DFT results

[DFT-r2SCAN] AlRu₂YC (Cmcm, #63): worst-axis ρ_0λ = 29.8 ×10⁻¹⁶ Ω m²
[DFT-r2SCAN] AlNi₂Si (P2₁, #4): worst-axis ρ_0λ = 16.6 ×10⁻¹⁶ Ω m²
[DFT-r2SCAN] NbVP (Pnma): worst-axis ρ_0λ = 14.9 ×10⁻¹⁶ Ω m²
[DFT-r2SCAN] Zn₃Mn₂V₄C₃ (C2/c, #15): worst-axis ρ_0λ = 33.9 ×10⁻¹⁶ Ω m², spin polarization of the current = 1 %
[r2SCAN+rVV10] ZrNbTe3 (C2/m): worst-axis ρ_0λ = 179 ×10⁻¹⁶ Ω m²
[DFT-r2SCAN] AlGa₂Y (P4/mmm, #123): worst-axis ρ_0λ = 11.5 ×10⁻¹⁶ Ω m²
[DFT-r2SCAN] In₅Ni₂Ti (I4/mmm, #139): worst-axis ρ_0λ = 52.1 ×10⁻¹⁶ Ω m²
[DFT-r2SCAN] GaMg₄Ba₂Ge₃ (P4̄m2, #115): worst-axis ρ_0λ = 100 ×10⁻¹⁶ Ω m²
[DFT-r2SCAN] Sc₆CSe₃S₂ (C2/m, #12): worst-axis ρ_0λ = 29.4 ×10⁻¹⁶ Ω m²
[DFT-r2SCAN] YScCu10 (Pmmm): worst-axis ρ_0λ = 15.3 ×10⁻¹⁶ Ω m²
[DFT-r2SCAN] CsC₆ (P6₃/mmc, #194): worst-axis ρ_0λ = 48.7 ×10⁻¹⁶ Ω m²
[DFT-r2SCAN] Pd₆ScLi₅ (Cmmm, #65): worst-axis ρ_0λ = 17.6 ×10⁻¹⁶ Ω m²
[DFT-r2SCAN] CaGa6 (P4/mmm): worst-axis ρ_0λ = 42.9 ×10⁻¹⁶ Ω m²
[DFT-r2SCAN] In₁₂GeBi₃ (P4/mmm, #123): worst-axis ρ_0λ = 11.2 ×10⁻¹⁶ Ω m²
[DFT-r2SCAN] Ca3Zn2Ga3 (Cmcm): worst-axis ρ_0λ = 27.8 ×10⁻¹⁶ Ω m²
[DFT-r2SCAN] RhNiSi (P4/nmm, #129): worst-axis ρ_0λ = 11.5 ×10⁻¹⁶ Ω m²
[DFT-r2SCAN] Ca4AgGa3 (Pmm2): worst-axis ρ_0λ = 78.1 ×10⁻¹⁶ Ω m²
[DFT-r2SCAN] Sn₄CoSc (I4/mcm, #140): worst-axis ρ_0λ = 31.7 ×10⁻¹⁶ Ω m²
[DFT-r2SCAN] tungsten aluminium boride (Cmcm, #63): worst-axis ρ_0λ = 52.1 ×10⁻¹⁶ Ω m²
[DFT-r2SCAN] AgMg₄Ba₅ (P4/mmm, #123): worst-axis ρ_0λ = 29.3 ×10⁻¹⁶ Ω m²
[DFT-r2SCAN] In₄AuNi (P4/mmm, #123): worst-axis ρ_0λ = 12.6 ×10⁻¹⁶ Ω m²
[DFT-r2SCAN] Mn₇Sc₃B₂ (R3̄m, #166): worst-axis ρ_0λ = 51.7 ×10⁻¹⁶ Ω m²
[DFT-r2SCAN] SnGaIn₅ (Imma, #74): worst-axis ρ_0λ = 14.6 ×10⁻¹⁶ Ω m²
[DFT-r2SCAN] LaCuZn4 (P-6m2): worst-axis ρ_0λ = 15.6 ×10⁻¹⁶ Ω m²